crystal & space group & system & functional & vertical distance above the unrelaxed step edge [angstrom] & signed horizontal distance from the ideal, unrelaxed step edge (downhill positive) [angstrom] & closest O-Ir contact [angstrom] \\
\hline
Ir & Fm3̄m & atomic oxygen adsorbed on the (111) surface, O adsorbed at the close-packed B step (triangular microfacet) of unreconstructed stepped (332) with 12.5 Å wide terraces, coordinated to 2 edge Ir, one adsorbate every 8.1 Å along the step & DFT (PBEsol) & 1.06 & 0.55 & 1.91 \\